Within r2SCAN+D3(BJ), nickel(II) telluride (NiTe) in No. 166 (uniaxial [1-100] strain of +2%) is found to have a unit-cell edge length a of 3.866 Å, a density of 7.363 g cm⁻³, an average nearest-neighbor distance of 2.472 Å, a shortest Te–neighbor distance in the first coordination shell of 2.472 Å, a distance from tellurium to the furthest atom in its first coordination sphere of 2.506 Å and a mean transverse strain ε_trans of -0.628 %. As measured, unstrained NiTe (NiAs type, P63/mmc) has a density of 8.5 g/cm³ (X-ray density, X-ray powder diffraction). Within HSE06 hybrid DFT, CdZn2SeTe2 in P2 (+2.4% uniaxial strain along [010]) is found to have a unit-cell edge length a of 4.152 Å, a lattice constant b of 9.990 Å, a lattice parameter c of 4.281 Å, a density of 6.108 g cm⁻³, an average nearest-neighbor distance of 2.646 Å and a shortest Te–neighbor distance in the first coordination shell of 2.675 Å.